First-principles data

Formula & System & Functional & Remark & Impurity segregation energy at the most favourable site with respect to a substitutional lattice site in bulk WSi$_{2}$ (negative = exothermic) [eV] \\
\hline
Sn_Si substitutional defect at the (112) symmetric [1-10]-tilt grain boundary in C11b WSi$_{2}$ & Γ = 1/0.82 atoms/nm² & PBEsol & not checked against measurements; the solute relaxes over 1 Å off that site & -1.02 \\